DFT results

1. hexagonal HoPdTl in P-62m, hexagonal: DFT (r2SCAN) real part of the dielectric function at 633 nm 3.6, ε″(633 nm) 18
2. orthorhombic YZr2Pb in Cmcm, orthorhombic: DFT (r2SCAN) Fermi-level DOS projected onto Y 4d orbitals (per eV per Y atom) 0.56, Fermi-level DOS projected onto Zr 4d orbitals (per eV per Zr atom) 0.52, Fermi-level DOS projected onto Pb 6s orbitals (per eV per Pb atom) 0.004, Fermi-level DOS projected onto Pb 6p orbitals (per eV per Pb atom) 0.075